PBE+D3 gives a (100) slab of In2AlSb3 (I-4m2, #119) (film 9.1 angstroms in thickness) (remark: doubtful: it includes the strain energy of another functional's geometry) a surface energy per unit area of 0.55 J m-2.
MEAM (force field) predicts that a (110) slab of L10 FePd (P4/mmm, #123) (film 11.5 angstroms in thickness) has a surface energy per unit area of 2.06 J m-2.
SevenNet-l3i5 (machine-learned potential) predicts that a (100) slab of BaPtSi3 (I4mm, #107) (film 4.4 angstroms in thickness) has a surface energy per unit area of 0.55 J m-2.
MACE-MPA-0 (machine-learned potential) gives a (100) slab of LaFePtSi2 (I-4m2, #119) (film 8.2 angstroms in thickness) a surface energy per unit area of 1.35 J m-2.
r²SCAN+rVV10 gives a (001) slab of B20 NiSi (film 11.2 angstroms in thickness) (remark: doubtful: it includes the strain energy of another functional's geometry) a surface energy per unit area of 1.16 J m-2.
AM05 predicts that the (110) surface of In2TeSe (P4/mmm) (15.3 Å film) (remark: doubtful: it includes the strain energy of another functional's geometry) has a surface energy per unit area of 0.25 J m-2.
r2SCAN meta-GGA gives the (110) surface of chalcopyrite CuAlS2 (I-42d) (9.4 Å film) (remark: doubtful: it includes the strain energy of another functional's geometry) a surface energy per unit area of 0.63 J m-2.
DFT (PBE) predicts that a (11-20) slab of Ga3As2Sb (P3m1, #156) (film 4.1 angstroms in thickness) (remark: doubtful: it includes the strain energy of another functional's geometry) has a surface energy per unit area of 0.36 J m-2.